shorted capacitor of monoclinic (P21/c) ZrO₂ (001) between O-ended RuO₂(100) electrodes, 8 cation planes thick, clamped to the polar phase's lattice, twofold axis a along the polar phase's long axis, rutile RuO2 strained to fit the film, abrupt single-domain model, at the wider of its two interfaces
functional: r²SCAN+rVV10
remark: not checked against measurements; an electrode reconstructed; the film reconstructed here
areal density of contacts from the film's O to the electrode's Ru: 6.3 per nm²
shortest length of contacts from the film's O to the electrode's Ru: 1.88 Å
mean length of contacts from the film's O to the electrode's Ru: 1.99 Å
areal density of contacts from the film's Zr to the electrode's O: 10.0 per nm²
shortest length of contacts from the film's Zr to the electrode's O: 2.09 Å
mean length of contacts from the film's Zr to the electrode's O: 2.28 Å